Calculated properties

crystal  space group  system  observed  method  remark  result
In$_{2}$Ga$_{2}$N$_{3}$As  R3m, #160  Pb-for-In substitution (4-fold site), 1/8 substitution  -  MS0  doubtful: it includes the strain energy of another functional's geometry  ΔE$_{sub}$ 2.08 eV
ordered ZrSe$_{1.5}$Te$_{0.5}$  Cm, #8  nanosheet, 1 ML  -  TASK  -  electron affinity 4.73 eV
A15 W  -  substitutional Fe impurity (12-fold site), 1/32 substitution  -  DFT (r2SCAN)  -  lattice parameter along the a axis 5.039 Å; mean dopant-site bond length (CN = 12) 2.787 Å; relative change in mean atomic volume -0.913 %
Ti$_{2}$NbCN$_{2}$ (100) surface  I4mm, #107  slab thickness = 4.6 Å  -  hybrid DFT (HSE06)  -  computed energy gap 0.00 eV
K$_{2}$BF$_{6}$ (010) surface  Cm, #8  slab thickness = 7.8 Å  -  r2SCAN+rVV10  -  E$_{surf}$ 0.28 J/m2
alpha-quartz SiO$_{2}$  -  Bi-for-Si substitution, 1/9 substitution  undoped SiO2 (quartz, P3121): band gap = 9.0 eV (approximate)  HISS  -  computed largest E$_{g}$ near the Fermi energy 4.424 eV; computed energy of the lowest unoccupied state relative to the highest occupied state 2.394 eV; total magnetization of the cell 1 μB; highest spin magnetic moment among all atomic sites 0.338 μB
Ba$_{5}$As$_{2}$ (001) surface  C2/c, #15  slab thickness = 12.9 Å  -  DFT (PBEsol)  -  E$_{surf}$ 0.48 J/m2
RbScO$_{2}$  I$\bar{4}$2d, #122  -  -  DFT (PBEsol)  -  formation energy per atom -2.74 eV per atom